Th3P4-type La3S4, spin-orbit: if heavy by anisotropic Eliashberg theory in r²SCAN → superconducting temperature by anisotropic Eliashberg theory in r2SCAN, with any correction for spin-orbit coupling 16.0 K
hexagonal Al3Zr5N (space group P63/mcm, hexagonal) by r2SCAN → shear modulus 77 GPa, Young's modulus 189 GPa